DFT results

Task: estimate the HSE06 hybrid DFT result for a (100) slab of cesium platinum hydride Cs$_{2}$PtH$_{4}$ [P4$_{2}$/mnm] (thickness t = 15.2 Å).
Answer: surface energy σ 0.2 J m-2

Task: estimate the PET-OMat-S (machine-learned potential) result for the intermetallic Sc$_{2}$Fe$_{3}$Al (10-10) surface [P6$_{3}$/mmc] (thickness t = 12.9 Å).
Answer: surface energy σ 1.8 J m-2